Calculated properties

Compound  Symmetry  System  Theory  Remark  Result
trirutile V2WO6 (100)  -  9.3 Å thick film  HSE12s  doubtful: it includes the strain energy of another functional's geometry  specific surface energy 1.5 J/m²
orthorhombic Cu3Sr2O5  Cmmm, #65  Br(O) center (site 1 of 3), 10% Br doping  DFT (r2SCAN)  -  mean density of states in a window of roughly ±0.4 eV centred on E_F 0.175 states/eV per atom
LaFeAl2O6  R3  -  rSCAN  not the ground state  computed occupied-unoccupied gap 1.664 eV
monoclinic VSbO5  C2/c, #15  -  hybrid DFT (HSE06)  -  computed largest energy gap near the Fermi level 3.490 eV; computed occupied-unoccupied gap 3.490 eV
ZrMoSi4C6  Pmm2  neutral C-on-Si antisite (site 3 of 4), 48-atom cell  DFT-PBEsol  -  mean density of states in a window of roughly ±0.4 eV centred on E_F 0.211 states/eV per atom
tetragonal ZnHf5 (110)  P4/mmm, #123  8.9 Å thick film  DFT (LDA)  -  electron work function 3.6 eV
orthorhombic palladium tetrafluoride  Cmce, #64  -  PBEsol+DMFT  -  maximum long-time d-shell magnetic moment in the paramagnetic phase 0.000 μ_B; maximum short-time (τ = 0) d-shell moment 1.031 μ_B
rhombohedral Zn5Be2S4Se3  R3m, #160  I(Se) center (site 1 of 3), 1 of 9 replaced  hybrid DFT (HSE06)  -  substitution energy 3.2 eV